NbLaCaBaO6 (space group Cm, no. 8) | DFT (r2SCAN) (remark: doubtful: the cell and its end members may not have kept one structure) | mixing enthalpy with respect to C2/m Ba2LaNbO6 and C2/m Ca2LaNbO6: 15.46 meV atom⁻¹